Crystal & Symmetry & System & Method & E$_{vac}$ − E$_F$ [eV] \\
\hline
ZrIr$_2$(001) & I4$_1$/amd, tetragonal & slab thickness = 18.5 Å & MGGAC & 4.69 \\